DFT results

diamond-cubic Ge, defect pair of an interstitial fluorine atom and a substitutional tin dopant, at the measured lattice, charge -1 by r2SCAN (remark: such values missed their lab check; one k-point can split like atoms by about 0.3 eV) → initial-state E_B(defective) − E_B(pristine) for Ge 2p, averaged over 3 atoms 2.5 Å from the defect center -0.50 eV, initial-state E_B(defective) − E_B(pristine) for Ge 2p, averaged over 3 atoms 3.1 Å from the defect center -0.28 eV, initial-state E_B(defective) − E_B(pristine) for Ge 2p, averaged over 3 atoms 3.7 Å from the defect center -0.27 eV, initial-state Ge 2p core-level shift ΔE_B with respect to the perfect crystal for the atom at 3.8 Å from the defect centre -0.47 eV, initial-state E_B(defective) − E_B(pristine) for Ge 2p, averaged over 4 atoms 4.2 Å from the defect center -0.21 eV, initial-state E_B(defective) − E_B(pristine) for Ge 2p, averaged over 3 atoms 5.4 Å from the defect center -0.34 eV